DFT results

| Crystal | Space group | Case | Theory | Result |
|---|---|---|---|---|
| BeHg3S4 | P-43m, cubic | at 2 GPa | LDA | calculated band gap 0.35 eV |
| Nb10Pb7 | P-31m, trigonal | -1.6% biaxial strain in the (0001) plane | HISS | density of states within about 0.4 eV of the Fermi level 0.448 states/eV per atom; energy relative to the unstrained cell 8.098 meV/atom; mean in-plane stress, positive in tension -3.967 GPa |
| CdSeSnTe | P6_3mc, hexagonal | - | LC-ωPBE | calculated smallest direct gap 4.630 eV |
| Cd4HgS4Te | Cm | - | r²SCAN | volume 27.3 Å³/atom |